First-principles data

Calculations on GaAlTeS2 (Cmc21) with rVV10 yield a highest Gamma-point phonon wavenumber of the calculated cell of 341.5 cm⁻¹. Calculations on BaRhIrSn2 (I-4m2) with r2SCAN+rVV10+SOC yield an average DOS within approximately ±0.2 eV of the Fermi level of 0.358 states/eV per atom. Calculations on NbZr2C (Cmcm) ((010) biaxial strain, ε = +3%) with HSE06 hybrid DFT yield a mean atomic volume of 17.2 Å3/atom. With DFT (PBEsol), we obtain for LuZr2N3 (P-3m1) a formation enthalpy of -1.95 eV/atom. With mBEEF, we obtain for PtFe2Pd (P4/mmm) an average DOS within approximately ±0.4 eV of the Fermi level of 0.631 states/eV per atom, a spin polarization near the Fermi level of -56.76 % and a maximum local spin moment of 3.218 μ_B. With r2SCAN meta-GGA, we obtain for ordered K0.75Rb0.25Br (Cmmm) a mean atomic volume of 37.5 Å3/atom. Calculations on Ni2AuIn (P4/mmm) (on the lattice of Pd2AuIn) with optPBE-vdW yield an average DOS within approximately ±0.2 eV of the Fermi level of 0.459 states/eV per atom and a maximum local spin moment of 0.000 μ_B. Calculations on SrMgIn3 (I-4m2) with r2SCAN meta-GGA yield a computed bandgap energy of 0.00 eV. With WC, we obtain for La3Ga2 (I4/mmm) ((001) biaxial strain, ε = -1.5%) a mean atomic volume of 27.4 Å3/atom. With HSE06 hybrid DFT, we obtain for Cs2VI3F (Immm) (uniaxial strain ∥ [010]: +2%) a maximum local spin moment of 2.477 μ_B, a strain energy of 1.496 meV/atom and a longitudinal stress in uniaxial tension (+) or compression (−) of 0.623 GPa. Calculations on magnesium boron nitride (P4/mmm) with r2SCAN meta-GGA (remark: without LO-TO splitting) yield a highest Γ-point phonon frequency of 1777 cm⁻¹. With HSE06 hybrid DFT, we obtain for YMn2Ga2C (P4/mmm) (uniaxial strain ∥ [100]: -3%) an average DOS within approximately ±0.2 eV of the Fermi level of 0.290 states/eV per atom, a spin polarization near the Fermi level of -0.67 %, a maximum local spin moment of 3.267 μ_B, a strain energy of 8.329 meV/atom and a longitudinal stress in uniaxial tension (+) or compression (−) of -6.123 GPa. Calculations on Hg2SnPbAs4 (I-42m) with TM yield a mean atomic volume of 28.9 Å3/atom. Calculations on Sc2InAl2GaN6 (Pm) with r2SCAN meta-GGA yield a highest Gamma-point phonon wavenumber of the calculated cell of 714.9 cm⁻¹ and a ΔE_mix vs. Pm Sc2InGa3N6 and Pm Sc2InAl3N6 of 10.47 meV/atom. Calculations on CaB2S4 (Cccm) with PET-OMat-S (machine-learned potential) yield a lowest zone-centre optic mode frequency (negative when imaginary) of 79.60 cm⁻¹, a κl,avg (300 K) of 6.611 W/(m K) and a lattice thermal conductivity (κxx + κyy + κzz)/3 at 300 K with one isotope per element of 6.894 W/(m K). Calculations on alpha-tungsten hexachloride with revM11 yield a computed Eg (direct) of 7.847 eV. With PET-OMAD-S (machine-learned potential), we obtain for In3Al3N5As (P3m1) a mean atomic volume of 14.6 Å3/atom. With HSE06 hybrid DFT, we obtain for ZnAu3 (Pm-3m) (remark: without LO-TO splitting) a highest Γ-point phonon frequency of 144 cm⁻¹. Calculations on ordered BaCaSi0.5Ge0.5Se4 (Pm) with DFT (PBEsol) yield a formation enthalpy of -1.35 eV/atom. With r2SCAN+D3(BJ), we obtain for HfSnTe3S (P-1) a mean atomic volume of 30.8 Å3/atom. Calculations on Zn2CoSn (P6_3/mmc) with r2SCAN meta-GGA yield an average DOS within approximately ±0.2 eV of the Fermi level of 0.334 states/eV per atom, a GH of 39.73 GPa, a Young's modulus (Voigt–Reuss–Hill average) of 106.6 GPa, a stiffness matrix element C11 of 193.2 GPa, a stiffness matrix element C12 of 143.5 GPa and a stiffness matrix element C13 of 40.43 GPa. Calculations on ZrNiCu (I4mm) (fixed TiNiCu cell) with HSE06 hybrid DFT yield a computed bandgap energy of 0.00 eV. Calculations on Ti2SiMoC4 (P3m1) with DFT (PBEsol) yield an average DOS within approximately ±0.2 eV of the Fermi level of 0.281 states/eV per atom, a GH of 57.60 GPa, a Young's modulus (Voigt–Reuss–Hill average) of 157.5 GPa, a stiffness matrix element C11 of 299.3 GPa, a stiffness matrix element C12 of 142.6 GPa and a stiffness matrix element C13 of 138.1 GPa. With EAM (force field), we obtain for FePdCu2 (P4mm) (uniaxial strain ∥ [100]: -2%) (remark: without LO-TO splitting) a highest Γ-point phonon frequency of 261 cm⁻¹. With HSE06 hybrid DFT, we obtain for YBi3O2S4 (Cm) (remark: doubtful: it includes the strain energy of another functional's geometry) a ΔE_mix vs. Ibam Bi2OS2 and Ibam Y2OS2 of 10.82 meV/atom. With DFT-LDA, we obtain for lithium thioindate (P-4m2) a stiffness matrix element C13 of 36.60 GPa, a stiffness matrix element C33 of 51.69 GPa, a stiffness matrix element C44 of 22.84 GPa, a polycrystalline Poisson's ratio ν (Hill average) of 0.328, a polycrystalline P-wave velocity of 4.417 km/s and a transverse sound velocity vt of the polycrystalline aggregate of 2.236 km/s. With DFT-LDA, we obtain for ordered Hf0.5Ti0.5SeTe (P2/m) (uniaxial strain ∥ [010]: +1%) a mean atomic volume of 24.1 Å3/atom. With MACE-MPA-0 (machine-learned potential), we obtain for RbNaMg2As2 (P4mm) (remark: without LO-TO splitting) a highest Γ-point phonon frequency of 268 cm⁻¹. With r2SCAN meta-GGA, we obtain for VRuPtPd (Pmmm) an average DOS within approximately ±0.2 eV of the Fermi level of 0.919 states/eV per atom and an average Fermi velocity of 3.165 10⁵ m/s. With LDA+SOC, we obtain for VRh2Ni (P4/mmm) (fixed TiRh2Ni cell) a total magnetic moment per atom of 0.00 μB/atom. Calculations on Mg2CdZnO4 (Cm) (+1% biaxial strain in the (001) plane) with r2SCAN-L yield a computed bandgap energy of 1.61 eV. With r2SCAN+D3(BJ), we obtain for IF3 (Cmc21) (remark: doubtful) a lowest zone-centre optic mode frequency (negative when imaginary) of 47.41 cm⁻¹.